{"formula": "LaBiO₄", "sg": "No. 15", "xc": "r2SCAN", "enthalpy of formation [eV/atom]": -2.16}
{"formula": "Cu2MgGeTe4", "sg": "I-42m", "xc": "r2SCAN", "enthalpy of formation [eV/atom]": -0.34}
{"formula": "LiMgBN₂", "sg": "No. 119", "xc": "r2SCAN", "enthalpy of formation [eV/atom]": -1.08}
{"formula": "SrCu₃Sn₄O₁₂", "sg": "No. 204", "xc": "r2SCAN+U", "enthalpy of formation [eV/atom]": -1.76}
{"formula": "SrNi₆Ge₄", "sg": "No. 187", "xc": "r2SCAN", "enthalpy of formation [eV/atom]": -0.34}
{"formula": "Pb₂HfZrO₆", "sg": "No. 146", "xc": "r2SCAN", "enthalpy of formation [eV/atom]": -2.75}
{"formula": "CaY₃Se₄", "sg": "No. 139", "xc": "r2SCAN+rVV10", "enthalpy of formation [eV/atom]": -2.10}
{"formula": "HfTa₂Te₆", "sg": "No. 12", "xc": "r2SCAN+rVV10", "enthalpy of formation [eV/atom]": -0.57}
{"formula": "Li₂HgTl", "sg": "No. 123", "xc": "r2SCAN+rVV10", "enthalpy of formation [eV/atom]": -0.31}
{"formula": "YPd₂O₄", "sg": "No. 88", "xc": "r2SCAN", "enthalpy of formation [eV/atom]": -1.81}
{"formula": "Ti₂CrB₂", "sg": "No. 127", "xc": "r2SCAN", "enthalpy of formation [eV/atom]": -0.68}
{"formula": "In₂GeTe", "sg": "No. 122", "xc": "r2SCANh", "enthalpy of formation [eV/atom]": -0.27}